## RhSi (space group Pnma, #62)
HSE06 results
remark: not checked against measurements
a-axis ρ₀λ figure of merit in the constant-mean-free-path approximation: 131 ×10⁻¹⁶ Ω m²
ρ₀λ product along b (constant mean free path approximation): 19.8 ×10⁻¹⁶ Ω m²
ρ₀λ product along c (constant mean free path approximation): 31.0 ×10⁻¹⁶ Ω m²
(ρ₀λ)_avg, average over transport directions, constant mean free path: 33.2 ×10⁻¹⁶ Ω m²

## amorphous Al₂O₃ surface with an OH density of 7.2 nm⁻², reaction C2H5O* + H2 → EtOH + H* at a full inhibitor layer of ethanol (bound by EtOH + OH* → C2H5O* + H2O; 5.4 per nm²), 1.11 nm² cell
r2SCAN+rVV10 results
remark: this method missed its lab check on layers' densities and losses; one patch of a glass that a learned potential made; the reference surface relaxed to a lower form; the slab has a lower form
transition-state energy relative to the adsorbed state: 1.47 eV
ETS relative to the separated reactants: 1.39 eV
reaction energy with the products still adsorbed, referenced to the separated reactants: 1.32 eV
ΔEr for non-interacting reactants going to non-interacting products: 2.09 eV
reaction energy for desorption of the gaseous product: 0.77 eV

## rock salt MgO, B_Mg–B_Mg center, charge 0, C2 symmetry, local vibrational mode: the 4th highest of 6, shared by the defect's B and B
r2SCAN results
remark: its lab check passed, but had no case like this; the structure may be metastable in r2SCAN
harmonic isotope shift for ¹¹B → ¹⁰B at both B atoms of the defect: 23.8 1/cm

## Co(CO)₃(NO) on clean C54-TiSi₂(001), coverage 0.64 per nm², intact
r2SCAN+rVV10 results
remark: partly dissociated, with a bond stretched by over 18%; the thin slab distorts; the surface is metastable, as it has a lower form; at best metastable, as a reacted form is lower in r2SCAN+rVV10
shortest interfacial N-Si bond, adsorbate N to substrate Si: 1.76 Å
largest change in Co-N bond length on adsorption: 0.406 Å
largest change in N-O bond length on adsorption: 0.344 Å
largest change in C-O bond length on adsorption: 0.098 Å

## Cu in place of one Ru atom in the top plane of the Ru(10-10) surface
r2SCAN+rVV10 on rescaled rev-vdW-DF2 geometries results
remark: the same calculation in rev-vdW-DF2 missed its lab check on pure metals
substitution energy of Cu for Ru relative to bulk Cu and bulk Ru: -0.22 eV
segregation energy E_seg with respect to the same type of site at a depth of 4.6 Å (negative if this site is favoured): -1.07 eV

## polar orthorhombic Hf₀.₅Zr₀.₅O₂ (space group 29) with cation-site Ga at 12.5% and compensating O vacancies on 3.12% of the O sublattice, stress-free, one quasi-random Hf14Zr14Ga4O62 cell
r2SCAN results
remark: the polar phase is strongly distorted
mean static relative permittivity at constant strain: 24.6
low-frequency dielectric constant along [100], the long axis, at constant strain: 20.1
εb at fixed strain (static): 25.4
static dielectric constant parallel to the polarization axis c at constant strain: 28.3

## fragmentation of surface-bound CH₃NCH into surface-bound CH₃N and CH on the silicon-terminated (10-11) face of MoSi₂ in its hexagonal form
harmonic transition-state theory on r2SCAN+rVV10//rev-vdW-DF2 results
remark: the same calculation in rev-vdW-DF2 missed its lab check on barriers; the barrier may be too low, as DFT didn't follow the whole path
log10(kf/s⁻¹) at 200 °C: 1.3
log10(kf/s⁻¹) at 300 °C: 3.4
log10(kf/s⁻¹) at 400 °C: 4.9
log10(k_rev/s⁻¹) at 300 °C, per site at unit coverages: -1.0

## amorphous WO3 with 4.1 OH per nm² (a model of tungsten's native oxide), tricarbonyl(trimethylenemethane)ruthenium adsorbed on a full inhibitor layer of (dimethylamino)trimethylsilane (bound by SiMe3(NMe2) + H* → SiC3H9* + C2H7N; 2.7 per nm²), 1.46 nm² cell
transition-state theory on ωB97M-V//r2SCAN+rVV10 results
remark: not checked against measurements; one patch of a glass that a learned potential made; with estimated vibrations
log10 of the molecular desorption rate constant in s⁻¹ at 150 °C: 12.8

## Al(C2H5)I2 adsorbed on Al/Sc-terminated Al3Sc(111)
optB88-vdW//rev-vdW-DF2 results
remark: the same calculation in rev-vdW-DF2 missed its lab check; some starts fell apart, so it may be short-lived
energy of adsorption (negative = exothermic): -2.39 eV
formation energy taking Al(s), CH₄(g), HI(g) and H₂(g) as the reference states: -3.15 eV

## NH₃ loss from the weakly bound gas-phase complex InH₂(NH₃)⁻ to give InH₂⁻
ωB97M-V//ωB97X-D3(BJ) results
remark: not checked against measurements
reaction energy for dissociation at 0 K: 0.24 eV

## H_O (one H on an O site) in amorphous In-Ga-Zn oxide with In:Ga:Zn = 1:2:1
DD-PBE0 results
remark: a learned potential made the glass; not checked against measurements
reaction energy per H for filling the vacancy with H from H₂(g), standard deviation over sites (q = 0 empty, q = +1 filled, EF at CBM): 0.34 eV
reaction energy per H for filling the vacancy with H from H₂(g), standard deviation over sites (q = +2 empty, q = +1 filled, EF at CBM): 0.53 eV

## the aqueous cleavage of the Si-N bond of Si(NHSiH3)(OH)2-NHSiH3 (a cluster model of silicon nitride) by water (helped by H3PO4), 3 further explicit waters, etchant at 1 mol/L, associative path
r2SCAN-D4/SMD//B3LYP-D4 results
remark: this method missed its lab check
Gibbs free energy of the reactant complex relative to the separated reactants at 25 °C: 14.8 kJ/mol
Gibbs free energy of the first transition state (Si-O bond formation) relative to the separated reactants at 25 °C: 46.5 kJ/mol
relative Gibbs energy of intermediate 1 (adduct, 25 °C, separated reactants = 0): 29.0 kJ/mol
relative free energy at 25 °C of the adduct formed as the second intermediate, with the sum of the isolated reactants set to zero: 20.0 kJ/mol
G_rel of the 3rd TS (H transfer, T = 25 °C, zero at separated reactants): 26.6 kJ/mol
ΔG(INT3, adduct) vs. separated reactants at 25 °C: -1.7 kJ/mol

## c-BN, V_B–V_N center, charge +1, spin 1/2, about Cs symmetry, nucleus: B with 4 N at 1.52 to 1.58 Å, 1.52 Å from the atom with the most spin, mean of 2 alike
DD-PBE0 on HSE06 geometries results
¹¹B isotropic HFCC: -18.0 MHz
¹¹B anisotropic hyperfine constant b (A∥ = a + 2b): 3.02 MHz
e²qQ/h for ¹¹B: -0.62 MHz
integrated spin magnetization in the atom's Voronoi volume: -0.004 electrons

## Ti₂N (space group P4₂/mnm, #136), Si solute, rich limits set by the pure elements or spontaneous vacancies, ignoring other compounds
PBEsol on r2SCAN geometries results
remark: not checked against measurements; a lower, disordered structure isn't counted; this route is in doubt
Ti-rich equilibrium activation enthalpy of interstitial diffusion, with its most stable site as the zero of energy: 1.94 eV
N-rich equilibrium activation enthalpy of interstitial diffusion, with its most stable site as the zero of energy: 2.31 eV

## free pair of neutral magnesium and titanium atoms, lowest electronic state found, the interaction energy over the bare nuclei's repulsion
scalar-relativistic r2SCAN results
remark: not checked against measurements
φ(r = 0.15 Å): 0.369
φ(r = 0.2 Å): 0.282
φ(r = 0.25 Å): 0.221
φ(r = 0.3 Å): 0.180
φ(r = 0.35 Å): 0.150
φ(r = 0.4 Å): 0.120

## H_i in a-In-Zn-O (In:Zn = 2:1), mean over sites
HSE06 (relaxed in HSE06) results
remark: a learned potential made the glass; not checked against measurements; in r2SCAN it would probably ionise first at some sites; a larger cell would probably lower r2SCAN's barrier at some sites
ΔE‡ of the lowest-barrier H hop among metals, defect charge -1: 0.97 eV